Calculated properties

According to vdW-DF2, H2O on clean Cu(100) (coverage 0.99 × 10¹⁴ cm⁻², molecular state) has a shortest bond from adsorbate O to surface Cu of 2.38 Å.